Relaxed structures from a DFT study of these cases:
- interstitial B in Nb4N3 (I4/mmm)
- a neutral N vacancy in Nb4N3 (I4/mmm); the lowest of the inequivalent N sites
- B trapped at a vacancy of N in Nb4N3 (I4/mmm); the lowest of the inequivalent N sites, B next to 6 Nb
- a neutral Nb vacancy in Nb4N3 (I4/mmm); the lowest of the inequivalent Nb sites
- B trapped at a vacancy of Nb in Nb4N3 (I4/mmm); the lowest of the inequivalent Nb sites
- B migration by the interstitial mechanism in Nb4N3 (I4/mmm); on the way B takes a site of N and pushes that atom out

They can include metastable forms, forms that only their symmetry keeps from distorting, and reference structures, such as a clean host or a free molecule. Many lattices were held, and may come from another functional. Learned potentials proposed many of the starting structures, and made any amorphous part.

A supercell (1 B, 48 N and 63 Nb atoms), relaxed in r2SCAN:
112
Lattice="0 8.8561 8.6763 -8.8561 0 8.6763 8.8561 0 8.6763" pbc="T T T"
N -2.216 0.002 2.177
Nb 0 0.006 2.238
N 2.215 0.002 2.177
N 0 2.219 2.187
Nb -2.216 0.006 4.346
Nb 2.216 0.006 4.346
Nb 0 2.216 4.383
B 0 4.428 4.489
Nb -4.428 0.002 6.429
Nb 4.428 0.002 6.429
N -2.211 0.029 6.511
N 2.21 0.029 6.511
N -4.397 2.219 6.511
N 0.001 2.161 6.54
N 4.398 2.219 6.511
Nb -2.162 2.264 6.571
Nb 2.163 2.264 6.571
Nb 0 2.264 8.644
Nb -2.163 4.428 8.643
Nb 2.164 4.428 8.643
Nb 0 6.591 8.643
Nb -6.649 0.008 8.679
N -4.428 0 8.674
N 0 0.012 8.674
N 4.428 0 8.674
Nb 6.65 0.008 8.679
Nb -4.435 2.221 8.679
Nb 4.436 2.221 8.679
N -4.415 4.428 8.674
N 4.416 4.428 8.674
N 0 8.843 8.674
N 0 4.428 8.754
Nb -6.643 2.215 10.708
Nb 6.644 2.216 10.708
Nb -2.213 2.213 10.761
N 0 2.216 10.822
Nb 2.214 2.213 10.76
N -2.212 4.428 10.822
N 2.213 4.428 10.822
Nb -2.214 6.642 10.761
N 0 6.641 10.822
Nb 2.214 6.642 10.761
Nb -4.428 0.001 10.921
Nb 4.428 0.001 10.921
N -4.429 2.214 10.854
N 4.431 2.214 10.854
N -6.646 4.428 10.863
Nb -4.433 4.429 10.914
Nb 4.433 4.429 10.914
N 6.647 4.428 10.864
N -4.429 6.644 10.854
N 4.43 6.644 10.854
Nb 0 4.429 10.984
N -6.64 2.213 12.992
Nb -4.433 2.213 13.022
N -2.22 2.208 13.015
Nb 0 2.199 12.999
N 2.22 2.208 13.015
Nb 4.433 2.213 13.022
N 6.641 2.213 12.993
Nb -2.229 4.429 12.999
Nb 2.229 4.429 12.999
Nb -4.433 6.644 13.022
N -2.22 6.649 13.015
N 2.221 6.649 13.015
Nb 4.433 6.644 13.022
Nb 0 6.657 12.999
Nb -6.644 4.429 13.059
Nb 6.644 4.429 13.06
Nb 0 4.429 15.047
Nb 0 0.07 15.113
Nb -4.359 4.43 15.113
Nb 4.359 4.43 15.113
Nb 0 8.788 15.113
N 0.001 2.258 15.167
N -6.589 4.427 15.216
N -2.172 4.427 15.167
N 2.171 4.427 15.167
N 6.589 4.427 15.216
Nb -6.692 6.59 15.248
N -4.457 6.641 15.188
N 0.001 6.601 15.167
N 4.459 6.641 15.188
Nb 6.694 6.59 15.248
N -6.646 8.825 15.187
N 6.645 8.825 15.187
Nb -2.231 2.195 15.266
Nb 2.233 2.195 15.266
Nb -2.231 6.659 15.266
Nb 2.233 6.659 15.266
Nb 0.001 2.212 17.343
Nb -2.215 4.428 17.343
N 0 4.428 17.285
Nb 2.216 4.428 17.343
Nb 0 6.643 17.343
Nb -4.42 6.634 17.356
Nb 4.421 6.635 17.356
Nb -2.206 8.848 17.356
Nb 2.207 8.848 17.355
Nb -2.212 6.64 19.384
Nb 2.213 6.64 19.384
Nb 0 4.429 19.542
N 0 6.638 19.54
N -2.216 8.854 19.53
N 2.215 8.854 19.53
Nb 0 8.852 19.59
N -2.215 6.644 21.669
Nb 0 6.64 21.736
N 2.215 6.644 21.669
Nb -2.216 8.851 21.698
Nb 2.216 8.852 21.698
N 0.001 6.697 23.892
